Calculated properties

When Co3 Ir3 Mo2 (Pm) is calculated with MS2 (remark: doubtful: it includes the strain energy of another functional's geometry), the formation energy is -0.22 eV per atom. When Au1 In3 Sc2 (P3m1) is calculated with r2SCAN, the formation energy is -0.59 eV per atom. We ran LDA on ordered TiP0.25Sb0.625As0.125 (Fmm2) (remark: doubtful: it includes the strain energy of another functional's geometry) and found that its formation energy is -0.69 eV per atom. When Ga2Bi2Se5 (P-3m1) is calculated with optB88-vdW (remark: doubtful: it includes the strain energy of another functional's geometry), the formation energy is -0.39 eV per atom. When Ge1 Pt1 Zn2 (P63/mmc) is calculated with r2SCAN+rVV10 (remark: doubtful: it includes the strain energy of another functional's geometry), the formation energy is -0.27 eV per atom. When Cr8Al (C2/m) is calculated with r2SCAN (remark: doubtful: the reference from which the result counts may be unsound), the formation energy is 0.22 eV per atom. We ran MACE-MPA-0 (machine-learned potential) on Co1 Pd2 Zn1 (P4mm) and found that its formation energy is -0.14 eV per atom. When Al1 Co1 Ni2 (P4/mmm) is calculated with r2SCAN+rVV10, the formation energy is -0.33 eV per atom. We ran LDA on C2 Ti2 V1 (P63/mmc) (remark: doubtful: it includes the strain energy of another functional's geometry) and found that its formation energy is -0.66 eV per atom. We ran vdW-DF3-opt1 on SnNS3 (R-3) (remark: doubtful: it includes the strain energy of another functional's geometry) and found that its formation energy is 0.10 eV per atom. When Cs2 Cu1 Te2 (C2/m) is calculated with OFR2 (remark: doubtful: it includes the strain energy of another functional's geometry), the formation energy is -0.70 eV per atom. When MgIrLi2 (P4/mmm) is calculated with PET-MAD-S 1.6 (machine-learned potential), the formation energy is -0.09 eV per atom. We ran r2SCAN on Hg3 Se3 Te4 Zn4 (R3m) and found that its formation energy is -0.42 eV per atom. We ran r2SCAN on Ga1 Mn1 Pt2 (Fm-3m) and found that its formation energy is -0.65 eV per atom. We ran r2SCAN on Ag2 Se2 Sr1 (C2/c) (remark: doubtful: it includes the strain energy of another functional's geometry) and found that its formation energy is -0.96 eV per atom. When As3 In4 S4 Sb1 Si4 (R3m) is calculated with r2SCAN, the formation energy is -0.06 eV per atom.